Computed values

- Ge$_{10}$Si$_{5}$C (space group P1), neutral Va$_{\mathrm{Ge}}$ defect (site 5 of 10), calculated in a cell of 32 atoms: GFN1-xTB (tight binding) density of states N(E) averaged over approximately E$_{F}$ ± 0.4 eV 0.280 states/eV per atom
- GaAlSb2 (space group C222): optPBE-vdW density of states N(E) averaged over approximately E$_{F}$ ± 0.4 eV 0.360 states/eV per atom